Calculated properties

r2SCAN shifted to the HSE06 gap gives Cs3Sr2PuO6 (C2/m, No. 12) an optical absorption edge at 1 μm⁻¹ (direct transitions only) of 4.29 eV, a theoretical absorption onset energy minus bandgap of 1.17 eV, an optical absorption edge at 10 μm⁻¹ (direct transitions only) of 5.15 eV, a direct absorption coefficient at 589 nm of 0.00 per μm and an ideal PCE at 0.5 μm absorber thickness (direct transitions only) of 0.3 %.